DFT results

| Formula | Space group | Case | Functional | Surface energy [J/m2] |
|---|---|---|---|---|
| orthorhombic Sc3Sn7 | Cmmm | (151) facet | r2SCAN meta-GGA | 0.66 |
| orthorhombic Ir3Si5Y2 | Ibam | (021) facet | r2SCAN meta-GGA | 1.75 |
| CaLu2Co9 | R-3m | (02-21) surface | r2SCAN meta-GGA | 1.83 |
| triclinic GaO24Sc7Y8 | P-1 | (021) facet | r2SCAN meta-GGA | 1.41 |